Simulation summary

## tetragonal Cu₂FeMnN₂Ni₄ (I4/mmm)
PBEsol results
remark: not the ground state
calculated VBM–CBM gap: 0.0 eV

## tetragonal CaCo₂Si₂ (I4/mmm)
r²SCAN results
calculated VBM–CBM gap: 0.0 eV

## HgBe3S2Se2 (Pmm2)
r²SCAN results
frequency of the lowest Γ-point optical mode (negative values denote imaginary frequencies): 28.80 cm-1

## orthorhombic Ca₂O₃V (Immm), uniaxially strained by -0.8% along [010]
HISS results
calculated VBM–CBM gap: 4.6 eV

## TiS (P63/mmc)
r²SCAN results
lattice parameter along the a axis: 3.267 Å
lattice constant c: 6.416 Å
D_calc: 4.476 g/cc
⟨dNN⟩: 2.476 Å
shortest bond length from S to its first coordination sphere: 2.476 Å
distance from S to its farthest first-shell neighbor: 2.476 Å
observed: a = 3.3 Å (hP4), density 4.46 g/cm³ (hexagonal, theoretical density)

## trigonal C₂Ga₂Mo₃Ti (P3m1)
r²SCAN results
phonon contribution to the basal-plane electrical resistivity at 300 K: 25.80 μΩ·cm
e-ph resistivity at 300 K (I ∥ c): 307.4 μΩ·cm
total EPC strength λ: 0.596
electron mean free path at 300 K: 4.012 nm

## orthorhombic Ga₂LaSc (Cmmm)
vdW-DF2 results
mean atomic volume: 24 A^3/atom

## WO3 (Pbcm)
r²SCAN results
lattice parameter along the a axis: 3.909 Å
lattice parameter b: 7.667 Å
lattice constant c: 7.451 Å
D_calc: 6.897 g/cc
observed: WO3 (P21/c): density 7.16 g/cm³ (crystalline, approximate)

## Fe2CrCSn (P4/mmm), -1.5% uniaxial strain along [001]
HSE06 results
N(E) within ~0.2 eV of EF: 0.354 states/eV per atom
spin polarisation near the Fermi level: -15.44 %
maximum atom-resolved spin moment: 3.154 Bohr magnetons

## trigonal MgS₂Zn (P3m1)
PBEsol+D3(BJ) results
calculated lowest direct bandgap: 2.490 eV

## trigonal BeS₃Zn₂ (P3m1)
PBEsol on HSE06 bands + SOC results
electron mobility (directional average, 300 K): 141.4 cm²/Vs
300 K electron mobility parallel to the basal plane: 136.5 cm²/Vs
μn (∥ c, T = 300 K): 151.4 cm²/Vs
direction-averaged hole drift mobility at 300 K: 56.34 cm²/Vs
mobility of holes parallel to the basal plane at T = 300 K: 70.53 cm²/Vs
300 K hole mobility along the crystallographic c axis: 27.96 cm²/Vs

## rhombohedral Al₂As₃In₃P₂ (R3m)
optB88-vdW results
calculated lowest direct bandgap: 0.303 eV

## trigonal CsKRb₂Te₂ (P3̄m1)
r²SCAN results
remark: without LO-TO splitting
ω_max(Γ): 108 cm-1

## orthorhombic Al₂CaS₄ (Cccm)
r²SCAN results
me*: 0.79 m₀

## tetragonal NbSnZn₆ (P4/mmm), in the NbPd₆Sn lattice
rMS-RPBEl results
N(E) within ~0.2 eV of EF: 0.352 states/eV per atom

## B11 TiAu (P4/nmm)
TPSS results
remark: doubtful: it includes the strain energy of another functional's geometry
heat of formation: -0.4 eV per atom